DFT results

Within rev-vdW-DF2, the (100) surface of HfPtPd2 (I4/mmm) (7.9 Å film) (remark: doubtful: it includes the strain energy of another functional's geometry) is found to have a surface energy of 2.26 J/m2.
The (100) facet of GaNiZr₄ (I422, #97) (6.7 Å film) was studied in optB88-vdW (remark: doubtful: it includes the strain energy of another functional's geometry), where its surface energy equals 2.02 J/m2.
Within MACE-MPA-0 (machine-learned potential), the (11-20) facet of Ga₂Gd (P6/mmm, #191) (6.3 Å film) is found to have a surface energy of 1.13 J/m2.
Within DFT (r2SCAN), the (10-10) facet of Ni₂Ti (P6₃/mmc, #194) (8.1 Å film) is found to have a surface energy of 2.37 J/m2.